| Compound | Symmetry | Functional | Average volume per atom [Å³ per atom] |
|---|---|---|---|
| LuSc2N3 | Immm | WC | 11.8 |